First-principles data

We ran PBE on the (010) surface of Ga3PSb2 (Imm2) (6.3 Å film) and found that its conduction band minimum below the vacuum level is 4.7 eV.
We ran optB88-vdW on a nitrogen-for-oxygen substitution (NO) (next to 2 Ti) in Ba₃ZrTi₂O₉ (Cmm2, #35) (sublattice concentration 1/18) and found that its total spin moment m_s of the cell is 1 μB and its max. atomic spin moment m_s is 0.630 μB.